## reaction MoOCl₃(g) + SiH₄(g) → MoO(SiH₃)Cl₂(g) + HCl(g)
transition-state theory with Eckart tunneling on ωB97M-V//ωB97X-D3(BJ) results
remark: not checked against measurements
log10 of the bimolecular rate constant in cm³/(molecule·s) at 100 °C (high-pressure limit): -29.1
log10 of the bimolecular rate constant in cm³/(molecule·s) at 200 °C (high-pressure limit): -25.8
log10 of the bimolecular rate constant in cm³/(molecule·s) at 300 °C (high-pressure limit): -23.5
log10 of the bimolecular rate constant in cm³/(molecule·s) at 400 °C (high-pressure limit): -21.9

## the gas-phase oxidative addition Ru(acac)2(CO) + HCl → RuH(acac)2Cl(CO), acac: acetylacetonate
transition-state theory with Eckart tunneling on PBE0-D3(BJ)//ωB97X-D3(BJ) results
remark: the same calculation in ωB97M-V missed its lab check on rates; may be far slower at low pressure
log10 of the bimolecular rate constant in cm³/(molecule·s) at 100 °C (high-pressure limit): -20.7
log10 of the bimolecular rate constant in cm³/(molecule·s) at 200 °C (high-pressure limit): -19.2
log10 of the bimolecular rate constant in cm³/(molecule·s) at 300 °C (high-pressure limit): -18.1
log10 of the bimolecular rate constant in cm³/(molecule·s) at 400 °C (high-pressure limit): -17.4

## gas-phase ligand exchange SiH3N(CH3)2 + Al(CH3)3 → SiH3CH3 + Al(N(CH3)2)(CH3)2
transition-state theory with Eckart tunneling on CCSD(T)//ωB97X-D3(BJ) results
remark: not checked against measurements; overstated, as the saddle lies below the reactants
log10 of the bimolecular rate constant in cm³/(molecule·s) at 100 °C (high-pressure limit): -18.4
log10 of the bimolecular rate constant in cm³/(molecule·s) at 200 °C (high-pressure limit): -17.9
log10 of the bimolecular rate constant in cm³/(molecule·s) at 300 °C (high-pressure limit): -17.6
log10 of the bimolecular rate constant in cm³/(molecule·s) at 400 °C (high-pressure limit): -17.3

## gas-phase reaction HfCp2Cl2 + Si(OH)2(OSiH3)2 → Hf(OSi(OH)(OSiH3)2)Cp2Cl + HCl, second reactant: a molecular model of a geminal silanol; surface modeled: silica
transition-state theory with Eckart tunneling on PW6B95-D3(BJ)//ωB97X-D3(BJ) results
remark: not checked against measurements; overstated, as the saddle lies below the reactants
log10 of the bimolecular rate constant in cm³/(molecule·s) at 100 °C (high-pressure limit): -16.4
log10 of the bimolecular rate constant in cm³/(molecule·s) at 200 °C (high-pressure limit): -16.7
log10 of the bimolecular rate constant in cm³/(molecule·s) at 300 °C (high-pressure limit): -17.0
log10 of the bimolecular rate constant in cm³/(molecule·s) at 400 °C (high-pressure limit): -17.1

## formation of RhH(Me-amd)(NH₂)(CO) from Rh(Me-amd)(CO) and NH₃ by gas-phase oxidative addition, Me-amd: N,N'-dimethylacetamidinate
transition-state theory with Eckart tunneling on r2SCAN-D4//ωB97X-D3(BJ) results
remark: the same calculation in ωB97M-V missed its lab check on rates; may be far slower at low pressure; the pair may be trapped as a complex
log10 of the bimolecular rate constant in cm³/(molecule·s) at 100 °C (high-pressure limit): -10.9
log10 of the bimolecular rate constant in cm³/(molecule·s) at 200 °C (high-pressure limit): -11.5
log10 of the bimolecular rate constant in cm³/(molecule·s) at 300 °C (high-pressure limit): -11.9
log10 of the bimolecular rate constant in cm³/(molecule·s) at 400 °C (high-pressure limit): -12.1

## gas-phase reaction of Ir(acac)(CO)₂ with SiCl₄ to give IrCl(CO)₂ and SiCl₃OC(CH₃)(CHC(CH₃)(O)) by ligand exchange, acac: acetylacetonate
transition-state theory with Eckart tunneling on PBE0-D3(BJ)//ωB97X-D3(BJ) results
remark: not checked against measurements
log10 of the bimolecular rate constant in cm³/(molecule·s) at 100 °C (high-pressure limit): -29.0
log10 of the bimolecular rate constant in cm³/(molecule·s) at 200 °C (high-pressure limit): -26.2
log10 of the bimolecular rate constant in cm³/(molecule·s) at 300 °C (high-pressure limit): -24.3
log10 of the bimolecular rate constant in cm³/(molecule·s) at 400 °C (high-pressure limit): -23.0

## ligand redistribution NbBr₅(g) + Al(C₂H₅)₃(g) → Nb(C₂H₅)Br₄(g) + Al(C₂H₅)₂Br(g)
transition-state theory with Eckart tunneling on PBE0-D3(BJ)//ωB97X-D3(BJ) results
remark: not checked against measurements; overstated, as the saddle lies below the reactants
log10 of the bimolecular rate constant in cm³/(molecule·s) at 100 °C (high-pressure limit): -9.6
log10 of the bimolecular rate constant in cm³/(molecule·s) at 200 °C (high-pressure limit): -10.0
log10 of the bimolecular rate constant in cm³/(molecule·s) at 300 °C (high-pressure limit): -10.9
log10 of the bimolecular rate constant in cm³/(molecule·s) at 400 °C (high-pressure limit): -11.7

## gas-phase reaction MoCl5 + HOSiH2OSiH2OH → Mo(OSiH2OSiH2OH)Cl4 + HCl, second reactant: a molecular model of a pair of neighbouring silanols; surface modeled: silica
transition-state theory with Eckart tunneling on PBE0-D3(BJ)//ωB97X-D3(BJ) results
remark: not checked against measurements; a proton relay through the neighboring OH wasn't searched, and can be far lower
log10 of the bimolecular rate constant in cm³/(molecule·s) at 100 °C (high-pressure limit): -15.5
log10 of the bimolecular rate constant in cm³/(molecule·s) at 200 °C (high-pressure limit): -15.7
log10 of the bimolecular rate constant in cm³/(molecule·s) at 300 °C (high-pressure limit): -15.8
log10 of the bimolecular rate constant in cm³/(molecule·s) at 400 °C (high-pressure limit): -15.8

## protonolysis reaction HfCl₄(g) + H₂O₂(g) → Hf(OOH)Cl₃(g) + HCl(g)
transition-state theory with Eckart tunneling on r2SCAN-D4//ωB97X-D3(BJ) results
remark: the same calculation in ωB97M-V missed its lab check on rates
log10 of the bimolecular rate constant in cm³/(molecule·s) at 100 °C (high-pressure limit): -12.1
log10 of the bimolecular rate constant in cm³/(molecule·s) at 200 °C (high-pressure limit): -12.5
log10 of the bimolecular rate constant in cm³/(molecule·s) at 300 °C (high-pressure limit): -12.7
log10 of the bimolecular rate constant in cm³/(molecule·s) at 400 °C (high-pressure limit): -12.8

## the gas-phase protolysis SiH(CH3)3 + HI → SiHI(CH3)2 + CH4
transition-state theory with Eckart tunneling on r2SCAN-D4//ωB97X-D3(BJ) results
remark: the same calculation in ωB97M-V missed its lab check on rates
log10 of the bimolecular rate constant in cm³/(molecule·s) at 100 °C (high-pressure limit): -30.6
log10 of the bimolecular rate constant in cm³/(molecule·s) at 200 °C (high-pressure limit): -26.9
log10 of the bimolecular rate constant in cm³/(molecule·s) at 300 °C (high-pressure limit): -24.4
log10 of the bimolecular rate constant in cm³/(molecule·s) at 400 °C (high-pressure limit): -22.7

## the gas-phase ligand exchange SiH2Cl2 + Al(CH3)3 → SiH2ClCH3 + Al(CH3)2Cl
transition-state theory with Eckart tunneling on r2SCAN-D4//ωB97X-D3(BJ) results
remark: not checked against measurements
log10 of the bimolecular rate constant in cm³/(molecule·s) at 100 °C (high-pressure limit): -23.1
log10 of the bimolecular rate constant in cm³/(molecule·s) at 200 °C (high-pressure limit): -21.4
log10 of the bimolecular rate constant in cm³/(molecule·s) at 300 °C (high-pressure limit): -20.2
log10 of the bimolecular rate constant in cm³/(molecule·s) at 400 °C (high-pressure limit): -19.3

## gas-phase abstraction Ni(acac)2 + H → Ni(CH3C(O)CHC(CH2)O)(acac) + H2, acac: acetylacetonate
transition-state theory with Eckart tunneling on PBE0-D3(BJ)//ωB97X-D3(BJ) results
remark: not checked against measurements; a ground state's spin is unsure
log10 of the bimolecular rate constant in cm³/(molecule·s) at 100 °C (high-pressure limit): -12.9
log10 of the bimolecular rate constant in cm³/(molecule·s) at 200 °C (high-pressure limit): -12.5
log10 of the bimolecular rate constant in cm³/(molecule·s) at 300 °C (high-pressure limit): -12.2
log10 of the bimolecular rate constant in cm³/(molecule·s) at 400 °C (high-pressure limit): -12.0